Crystal & Functional & Remark & d(Pd–Mo) to the nearest neighbour at q = -1 [Å] & net Bader charge of Pd in the -1 charge state [e] & d(Pd–Mo) to the nearest neighbour at q = -2 [Å] & net Bader charge of Pd in the -2 charge state [e] \\
\hline
Pd_Te in free-standing monolayer 2H-MoTe$_{2}$ & HSE06 hybrid DFT & such sites, shapes and spins missed their lab check & 2.66 & -0.41 & 2.65 & -0.45 \\